First-principles data

We ran r2SCAN meta-GGA on LaPdAuSi$_2$ (I-4m2) and found that its La 5d orbital occupancy per atom is 2.2, its La 5d-band center vs. E$_F$ (occupied states) is -2.73 eV, its La 4f orbital occupancy per atom is 0.2, its La 4f-band center vs. E$_F$ (occupied states) is -2.23 eV, its Pd 4d orbital occupancy per atom is 9.3 and its Pd 4d-band center vs. E$_F$ (occupied states) is -3.42 eV.
When Hf$_2$CrB$_2$ (P4/mbm) is calculated with r2SCAN meta-GGA, the E$_f$ is -0.59 eV/atom.
We ran r2SCAN+U+rVV10 on K3Tl3CrBr8 (C2/m) and found that its E$_f$ is -1.32 eV/atom.
We ran r2SCAN meta-GGA on LaMgZr$_2$ (P4mm) and found that its unsigned quadrupole coupling constant (QCC) of Mg is 3.00 MHz and its frequency of the uppermost Mg NQR line is 0.900 MHz.